Calculated properties

Calculations on Mg2PdGa3 in P63/mmc with PBEsol (remark: doubtful) yield a N(E) within ~0.4 eV of E_F of 0.285 states/eV per atom. Calculations on 1T-niobium ditelluride with rMS-RPBEl yield a N(E) within ~0.4 eV of E_F of 0.580 states/eV per atom.